Computed values

Within r2SCAN+rVV10, a free-standing (110) film of 8 cation layers cut from polar orthorhombic (Pca21) HfO2 (polar axis c, in-plane lattice relaxed, with areas as cut, bare) (remark: not checked against measurements) is found to have a spacing between cation layers 1 and 2 (counted from the surface, mean of both faces) of 1.284 Å, a spacing between cation layers 2 and 3 (counted from the surface, mean of both faces) of 2.212 Å, a spacing between cation layers 3 and 4 (counted from the surface, mean of both faces) of 1.476 Å and a spacing between cation layers 4 and 5 (counted from the surface, mean of both faces) of 2.115 Å.
Within r2SCAN+rVV10, an unsupported (001) nanosheet comprising 6 cationic layers of m-Hf0.5Zr0.5O2 (P21/c) (Hf and Zr in alternate planes, with 1 H2O taken up on each face per 27 Å² cell) (remark: not checked against measurements; sensitive to the arrangement of H) is found to have a spacing between cation layers 1 and 2 (counted from the face with the higher vacuum level) of 2.623 Å, a spacing between cation layers 2 and 3 (counted from the face with the higher vacuum level) of 2.615 Å, a spacing between cation layers 3 and 4 (counted from the face with the higher vacuum level) of 2.617 Å, a spacing between cation layers 4 and 5 (counted from the face with the higher vacuum level) of 2.614 Å and a spacing between cation layers 5 and 6 (counted from the face with the higher vacuum level) of 2.623 Å.
a free-standing (111) film of 3 cation layers cut from monoclinic (P21/c) ZrO2 (with 4 × (O replaced by 2 F) on each face per 49 Å² cell) was studied in r2SCAN+rVV10 (remark: not checked against measurements), where its spacing between cation layers 1 and 2 (counted from the surface, mean of both faces) equals 2.849 Å.